Computed values

ZrNbTa2Ge2 [P4mm, #99] was studied in PBEsol, where its electronic density of states near the Fermi level (within about 0.2 eV) equals 0.437 states/eV per atom, its elastic constant C11 equals 215.6 GPa, its elastic constant C12 equals 221.2 GPa, its elastic constant C13 equals 92.22 GPa, its elastic constant C33 equals 359.6 GPa and its elastic constant C44 equals 64.78 GPa.
C54 titanium disilicide [Fddd, #70] (+0.8% biaxial strain in the (100) plane) was studied in mBEEF, where its electronic density of states near the Fermi level (within about 0.2 eV) equals 0.355 states/eV per atom.
AuAg2 [C2/m, #12] was studied in r2SCAN+D3(BJ)-ATM, where its electronic density of states near the Fermi level (within about 0.2 eV) equals 0.244 states/eV per atom.
Within HSE06, RuPt [R-3m, #166] is found to have an electronic density of states near the Fermi level (within about 0.2 eV) of 0.705 states/eV per atom and an average electron speed at the Fermi level of 7.244 10⁵ m/s.